DFT results

compound	system	method	remark	solute binding energy relative to a substitutional site in bulk W, negative if bound [eV]
Mg segregated to the coincidence interface between W(001) and TiN(001)	on the highest-compression W site, 1 solute per 0.80 nm², 8:9 surface-cell ratio, 45° in-plane rotation, TiN under -0.2% and -0.2% strain	r²SCAN	not checked against measurements; an idealized interface, with no sites tried inside the TiN	-1.32
Si at the Σ7 [-111] symmetric tilt boundary with a (321) boundary plane in bcc W	solute on the W site 0.7 Å away from the interface plane, boundary area of 0.94 nm² per solute atom	r²SCAN	this method missed its lab check	-0.38